- monoclinic (P21/c) Hf0.5Zr0.5O2 with Ga on 6.25% of the cation sites and compensating vacancies on 1.56% of the O sites, clamped to the polar phase's (001) plane at -2% biaxial strain, in its own lowest orientation, one quasi-random Hf15Zr15Ga2O63 cell: PBEsol (remark: not checked against measurements) energy difference from the polar Pca2_1 film, E − E_film(Pca2_1) -41.7 meV per formula unit
- polar Pca2₁ orthorhombic HfO2, epitaxially strained to the (001) plane of the polar phase at -2% biaxial strain, in its own lowest-energy orientation: PBEsol (remark: not checked against measurements) energy difference from the polar Pca2_1 film, E − E_film(Pca2_1) -22.9 meV per formula unit
- monoclinic P21/c Hf0.5Zr0.5O2 with 6.25% cation-site La doping and 1.56% of O sites vacant for charge compensation, in-plane lattice fixed to the polar phase's (111) plane at +2% biaxial strain, most stable orientation of this phase, one Hf15Zr15La2O63 special quasirandom structure: r2SCAN (remark: not checked against measurements) energy difference from the polar Pca2_1 film, E − E_film(Pca2_1) -5.5 meV per formula unit
- HfO2:Si (Pca2₁, Si on 6.25% of cation sites), in-plane lattice fixed to the polar phase's (111) plane at -2% biaxial strain, most stable orientation of this phase, one Hf30Si2O64 special quasirandom structure: PBEsol (remark: not checked against measurements) energy difference from the polar Pca2_1 film, E − E_film(Pca2_1) -0.8 meV per formula unit
- Ti-doped tetragonal ZrO2 (P42/nmc) with 6.25% of the cation sites substituted, in-plane lattice fixed to the polar phase's (001) plane at 0% biaxial strain, most stable orientation of this phase, one Zr30Ti2O64 special quasirandom structure: r2SCAN+rVV10 (remark: this method missed its lab check) energy difference from the polar Pca2_1 film, E − E_film(Pca2_1) 20.4 meV per formula unit
- Ba-doped tetragonal (P42/nmc) HfO2 with Ba on 3.12% of cation sites and compensating vacancies on 1.56% of O sites, in-plane lattice fixed to the polar phase's (111) plane at -3% biaxial strain, most stable orientation of this phase, one Hf31BaO63 special quasirandom structure: LDA (remark: the same calculation in r2SCAN+rVV10 missed its lab check; the tetragonal cell is distorted, and is tetragonal only on average) energy difference from the polar Pca2_1 film, E − E_film(Pca2_1) 4.2 meV per formula unit
- tetragonal (P42/nmc) Hf0.5Zr0.5O2 with Ti on 6.25% of the cation sites, clamped to the polar phase's (111) plane at +3% biaxial strain, in its own lowest orientation, one quasi-random Hf15Zr15Ti2O64 cell: r2SCAN+rVV10 (remark: this method missed its lab check; the tetragonal cell is distorted, and is tetragonal only on average) energy difference from the polar Pca2_1 film, E − E_film(Pca2_1) -3.3 meV per formula unit
- monoclinic P21/c ZrO2 with 6.25% cation-site Gd doping and 1.56% of O sites vacant for charge compensation, in-plane lattice fixed to the polar phase's (111) plane at +1% biaxial strain, most stable orientation of this phase, one Zr30Gd2O63 special quasirandom structure: r2SCAN (remark: not checked against measurements) energy difference from the polar Pca2_1 film, E − E_film(Pca2_1) 33.9 meV per formula unit
- tetragonal (P42/nmc) HfO2 with Ca on 3.12% of the cation sites and compensating vacancies on 1.56% of the O sites, clamped to the polar phase's (001) plane at -3% biaxial strain, in its own lowest orientation, one quasi-random Hf31CaO63 cell: PBEsol (remark: the same calculation in r2SCAN+rVV10 missed its lab check) energy difference from the polar Pca2_1 film, E − E_film(Pca2_1) 26.5 meV per formula unit
- Ce-doped tetragonal ZrO2 (P42/nmc) with 6.25% of the cation sites substituted, in-plane lattice fixed to the polar phase's (111) plane at -1% biaxial strain, most stable orientation of this phase, one Zr30Ce2O64 special quasirandom structure: LDA (remark: the same calculation in r2SCAN+rVV10 missed its lab check) energy difference from the polar Pca2_1 film, E − E_film(Pca2_1) -7.7 meV per formula unit
- Ce-doped Pbcn Hf0.5Zr0.5O2 (6.25 cat.% Ce), in-plane lattice fixed to the polar phase's (111) plane at +3% biaxial strain, most stable orientation of this phase, one Hf15Zr15Ce2O64 special quasirandom structure: r2SCAN+rVV10 (remark: not checked against measurements) energy difference from the polar Pca2_1 film, E − E_film(Pca2_1) 45.0 meV per formula unit
- Pca2₁ Hf0.5Zr0.5O2 with 3.12% Ca on cation sites, compensated by vacancies on 1.56% of O sites, in-plane lattice fixed to the polar phase's (001) plane at 0% biaxial strain, most stable orientation of this phase, one Zr16Hf15CaO63 special quasirandom structure: r2SCAN+rVV10 (remark: not checked against measurements) energy difference from the polar Pca2_1 film, E − E_film(Pca2_1) 0.0 meV per formula unit
- Pca2₁ HfO2 with 3.12% Mg on cation sites, compensated by vacancies on 1.56% of O sites, in-plane lattice fixed to the polar phase's (111) plane at 0% biaxial strain, most stable orientation of this phase, one Hf31MgO63 special quasirandom structure: r2SCAN (remark: not checked against measurements) energy difference from the polar Pca2_1 film, E − E_film(Pca2_1) 0.0 meV per formula unit
- polar Pca2₁ orthorhombic ZrO2, epitaxially strained to the (111) plane of the polar phase at -1% biaxial strain, in its own lowest-energy orientation: r2SCAN (remark: not checked against measurements) energy difference from the polar Pca2_1 film, E − E_film(Pca2_1) 0.0 meV per formula unit
- antipolar Pbca-HfO2 with 3.12% of the host cations replaced by strontium and 1.56% of the oxygen sites left vacant to compensate, in-plane lattice fixed to the polar phase's (001) plane at -2% biaxial strain, most stable orientation of this phase, one Hf31SrO63 special quasirandom structure: PBEsol (remark: not checked against measurements) energy difference from the polar Pca2_1 film, E − E_film(Pca2_1) -46.0 meV per formula unit
- antipolar Pbca-HfO2 with 6.25% of the host cations replaced by aluminum and 1.56% of the oxygen sites left vacant to compensate, in-plane lattice fixed to the polar phase's (001) plane at +1% biaxial strain, most stable orientation of this phase, one Hf30Al2O63 special quasirandom structure: r2SCAN+rVV10 (remark: not checked against measurements) energy difference from the polar Pca2_1 film, E − E_film(Pca2_1) -0.7 meV per formula unit
- antipolar orthorhombic (Pbca) Hf0.5Zr0.5O2 with Ge on 6.25% of the cation sites, clamped to the polar phase's (111) plane at -2% biaxial strain, in its own lowest orientation, one quasi-random Hf15Zr15Ge2O64 cell: r2SCAN (remark: not checked against measurements) energy difference from the polar Pca2_1 film, E − E_film(Pca2_1) -2.6 meV per formula unit
- Pca2₁ Hf0.5Zr0.5O2 with 6.25% Gd on cation sites, compensated by vacancies on 1.56% of O sites, in-plane lattice fixed to the polar phase's (111) plane at +2% biaxial strain, most stable orientation of this phase, one Hf15Zr15Gd2O63 special quasirandom structure: LDA (remark: not checked against measurements) energy difference from the polar Pca2_1 film, E − E_film(Pca2_1) 0.0 meV per formula unit
- Pca2₁ ZrO2 with 3.12% Ca on cation sites, compensated by vacancies on 1.56% of O sites, in-plane lattice fixed to the polar phase's (001) plane at +1% biaxial strain, most stable orientation of this phase, one Zr31CaO63 special quasirandom structure: LDA (remark: not checked against measurements) energy difference from the polar Pca2_1 film, E − E_film(Pca2_1) -5.0 meV per formula unit
- Sr-doped tetragonal (P42/nmc) ZrO2 with Sr on 3.12% of cation sites and compensating vacancies on 1.56% of O sites, in-plane lattice fixed to the polar phase's (111) plane at -1% biaxial strain, most stable orientation of this phase, one Zr31SrO63 special quasirandom structure: r2SCAN+rVV10 (remark: this method missed its lab check) energy difference from the polar Pca2_1 film, E − E_film(Pca2_1) 11.1 meV per formula unit
- Hf0.5Zr0.5O2 (T phase, P42/nmc symmetry), in-plane lattice fixed to the polar phase's (111) plane at +1% biaxial strain, most stable orientation of this phase, one Hf16Zr16O64 special quasirandom structure: HSE06 on r2SCAN+rVV10 geometries (remark: the same calculation in r2SCAN+rVV10 missed its lab check) energy difference from the polar Pca2_1 film, E − E_film(Pca2_1) 52.8 meV per formula unit
- monoclinic P21/c Hf0.5Zr0.5O2 with 6.25% cation-site Sc doping and 1.56% of O sites vacant for charge compensation, in-plane lattice fixed to the polar phase's (001) plane at +3% biaxial strain, most stable orientation of this phase, one Hf15Zr15Sc2O63 special quasirandom structure: PBEsol (remark: not checked against measurements) energy difference from the polar Pca2_1 film, E − E_film(Pca2_1) -118.2 meV per formula unit
- tetragonal (P42/nmc) ZrO2 with Sc on 6.25% of the cation sites and compensating vacancies on 1.56% of the O sites, clamped to the polar phase's (001) plane at -2% biaxial strain, in its own lowest orientation, one quasi-random Zr30Sc2O63 cell: r2SCAN (remark: the same calculation in r2SCAN+rVV10 missed its lab check) energy difference from the polar Pca2_1 film, E − E_film(Pca2_1) 6.3 meV per formula unit